Calculated properties

Within r²SCAN molecular dynamics, the recoil ejection of Br from the surface of Si(111) with singly terminated top-layer atoms (2.6 per nm² carrying Br instead of H, any others keeping H) (outward normal impulse on an outermost bromine atom bound to 1 surface silicon atom, 1.15 nm² simulation cell at 0 K) (remark: this method missed its lab check on differences between elements' cohesive energies; from the kinematics of one elastic head-on hit from behind, so not a sputtering threshold) is found to have a minimum He ion energy to give the threshold recoil of 25.8 eV, a minimum Ne ion energy to give the threshold recoil of 7.27 eV, a minimum Ar ion energy to give the threshold recoil of 5.26 eV, a minimum Kr ion energy to give the threshold recoil of 4.68 eV, a minimum Xe ion energy to give the threshold recoil of 4.97 eV and a minimum electron energy to give the threshold recoil of 149 keV.
Within rev-vdW-DF2//r²SCAN+rVV10, the reaction MoCl5 → MoCl4* + Cl* at a full inhibitor layer of pivalic acid (bound by tBuCOOH + OH* → C5H9O2* + H2O; 3.6 per nm²) on amorphous Al2O3 surface bearing 7.2 OH groups per nm² (in-plane cell area 1.11 nm²) (remark: not checked against measurements; from a constrained structure, not a true saddle; one patch of a glass that a learned potential made; the slab has a lower form) is found to have a transition-state energy (relative to the separated reactants) of 3.35 eV, an activation barrier (from the adsorbed state) of 3.71 eV and a shift of the transition-state energy by the inhibitor (inhibited less uninhibited surface, each at its best site) of 4.76 eV.
gaseous VCl3(NHMe)⁻ (triplet, anion of: trichloro(methylamido)vanadium) was studied in PBE0-D3(BJ)//ωB97X-D3(BJ) (remark: the singlet is spin-contaminated, so the true gap is probably about twice this), where its electronic energy of the singlet relative to the triplet equals 0.52 eV.
Within DD-r²SCAN, the Mg_Zr–H_i complex in monoclinic ZrO2 (lowest-energy configuration for each charge state) (remark: not checked against measurements) is found to have a relaxation volume (charge -1, Fermi level at the valence band top) of 1.7 Å³, a relaxation volume (charge -1, Fermi level at the conduction band bottom) of 1.4 Å³, a slope of the formation energy with tensile biaxial strain in the (001) plane (charge -1, Fermi level at the valence band top) of -20 meV/% and a slope of the formation energy with tensile strain under uniaxial stress along [100] (charge -1, Fermi level at the valence band top) of -63 meV/%.